Computed values

formula, functional, Ta-N distance in the transition state (breaking bond) [Å], magnitude of the transition state's imaginary frequency (rigid slab) [cm-1], net Bader charge on the adsorbate in the transition state [e], zero-point correction to the forward barrier [eV]
reaction Ta(N(CH3)2)5(NH3)* → Ta(N(CH3)2)5* + NH3* on N-terminated ε-TaN(10-11), rev-vdW-DF2, 2.83, 121, -0.24, -0.01